Q: What does SOGGA give for a neutral vacancy on the selenium sublattice (site 2 of 2) in MgCd4S3Se2 in P1, triclinic (30-atom cell, μ_i = μ_i(pure element)) (remark: doubtful: it includes the strain energy of another functional's geometry)?
A: The formation energy is 2.53 eV.

Q: What does MACE-MPA-0 (machine-learned potential) give for a neutral Co-on-Ti antisite in Ti2RhCo5 in I4/mmm (32-atom cell, from the pure elements)?
A: The formation energy is 1.65 eV.

Task: estimate the HSE06 result for a neutral Ta-on-Ir antisite in MgTaIr2 in P4/mmm (32-atom cell, from the pure elements) (remark: doubtful: it includes the strain energy of another functional's geometry).
Answer: formation energy 2.58 eV

Task: estimate the r2SCAN+SOC result for a neutral yttrium-on-tantalum antisite defect in Y2Ta2C3 in P-1, triclinic (35-atom cell, μ_i = μ_i(pure element)) (remark: doubtful: it includes the strain energy of another functional's geometry).
Answer: formation energy 1.08 eV

Q: What does r2SCAN+D3(BJ) give for a neutral F interstitial in RbInP in C2/m (36-atom cell, from the pure elements)?
A: The formation energy is -3.52 eV.

Q: What does r2SCAN+SOC give for a neutral carbon interstitial defect in LaRh6Se8 in R-3, rhombohedral (30-atom cell, μ_i = μ_i(pure element)) (remark: doubtful: it includes the strain energy of another functional's geometry)?
A: The formation energy is 2.56 eV.

Task: estimate the rVV10 result for a neutral vacancy on the tin sublattice in Ta3Sn in P4/mmm, tetragonal (in the tantalum-rich limit, using a cell of 32 atoms) (remark: doubtful: it includes the strain energy of another functional's geometry).
Answer: formation energy 2.65 eV

Q: What does HSE06 give for a neutral nickel self-interstitial in NiCuTe in F-43m, cubic (24-atom cell, μ_i = μ_i(pure element)) (remark: doubtful: it includes the strain energy of another functional's geometry)?
A: The formation energy is 0.39 eV.

Q: What does WC give for a neutral vacancy on the silver sublattice (site 3 of 5) in PdAu3Ag5Sn3 in P3m1, trigonal (48-atom cell, μ_i = μ_i(pure element)) (remark: doubtful: it includes the strain energy of another functional's geometry)?
A: The formation energy is 1.42 eV.

Task: estimate the LDA result for a neutral vacancy on the arsenic sublattice (site 3 of 3) in Ga3As2Sb in P-4m2, tetragonal (24-atom cell, μ_i = μ_i(pure element)) (remark: doubtful: it includes the strain energy of another functional's geometry).
Answer: formation energy 3.05 eV

Task: estimate the PBEsol result for a neutral vacancy on the indium sublattice (site 2 of 3) in Sc3In5 in Cmmm, orthorhombic (in the indium-rich limit, using a cell of 32 atoms).
Answer: formation energy 1.66 eV

Q: What does MACE-MPA-0 (machine-learned potential) give for a neutral boron interstitial defect in CoFe in P4mm, tetragonal (in the cobalt-rich limit, using a cell of 32 atoms)?
A: The formation energy is 1.24 eV.